First-principles data

AgHgSbSe2 in P21/m, electrons
functional: r2SCAN+SOC
remark: The undoped crystal's own electrons and holes change the coefficient by 10 μV/K or more up to 10¹⁸ per cm³ at 300 K, up to 10¹⁹ at 600 K and up to 10²⁰ at 900 K, and the second set's often at heavier doping and lower temperature too. Those values hang on the gap, and on giving electrons and holes the same relaxation time. r2SCAN usually makes a gap too narrow. HSE06 gives these bands a gap of 0.33 eV
Seebeck coefficient at 300 K and a carrier concentration of 1e+18 cm⁻³: -554 μV K⁻¹
Seebeck coefficient at 300 K and a carrier concentration of 1e+19 cm⁻³: -417 μV K⁻¹
Seebeck coefficient at 300 K and a carrier concentration of 1e+20 cm⁻³: -233 μV K⁻¹
Seebeck coefficient at 300 K and a carrier concentration of 1e+21 cm⁻³: -60 μV K⁻¹

PbZnF₆ in R-3, electrons in the conduction band
functional: r2SCAN+SOC
Seebeck coefficient at 300 K and a carrier concentration of 1e+18 cm⁻³: -439 μV K⁻¹
Seebeck coefficient at 300 K and a carrier concentration of 1e+19 cm⁻³: -246 μV K⁻¹
Seebeck coefficient at 300 K and a carrier concentration of 1e+20 cm⁻³: -88 μV K⁻¹
Seebeck coefficient at 300 K and a carrier concentration of 1e+21 cm⁻³: -21 μV K⁻¹

bismuth scandate in R3c, holes
functional: r2SCAN+SOC
Seebeck coefficient at 300 K and a carrier concentration of 1e+18 cm⁻³: 821 μV K⁻¹
Seebeck coefficient at 300 K and a carrier concentration of 1e+19 cm⁻³: 622 μV K⁻¹
Seebeck coefficient at 300 K and a carrier concentration of 1e+20 cm⁻³: 424 μV K⁻¹
Seebeck coefficient at 300 K and a carrier concentration of 1e+21 cm⁻³: 229 μV K⁻¹

PbNb₃S₆ in P6₃/mcm, holes
functional: r2SCAN+SOC
remark: The undoped crystal's own electrons and holes change the coefficient by 10 μV/K or more up to 10²¹ per cm³ at 300 K, up to 10²¹ at 600 K and up to 10²¹ at 900 K, and the second set's often at heavier doping and lower temperature too. Those values hang on the overlap, and on giving electrons and holes the same relaxation time. r2SCAN can close a real gap. HSE06 gives these bands no gap
Seebeck coefficient at 300 K and a carrier concentration of 1e+18 cm⁻³: 15 μV K⁻¹
Seebeck coefficient at 300 K and a carrier concentration of 1e+19 cm⁻³: 14 μV K⁻¹
Seebeck coefficient at 300 K and a carrier concentration of 1e+20 cm⁻³: 14 μV K⁻¹
Seebeck coefficient at 300 K and a carrier concentration of 1e+21 cm⁻³: 11 μV K⁻¹